Calculated properties

Calculations on PaAsS₄ (space group C2, No. 5) with HSE06 yield a theoretical VBM–CBM gap of 2.08 eV.
With HSE06, we obtain for Li₃Er₂ScSe₆ (space group C2/m, No. 12) (remark: 4f levels left out) a theoretical VBM–CBM gap of 2.30 eV.
With r²SCAN, we obtain for Y₄GeS₃ (space group I4/mmm, No. 139) a theoretical VBM–CBM gap of 0.00 eV.
Calculations on C₆H₁₂BNO₆ (space group C222₁, No. 20) with r2SCAN+rVV10 yield a theoretical VBM–CBM gap of 5.30 eV.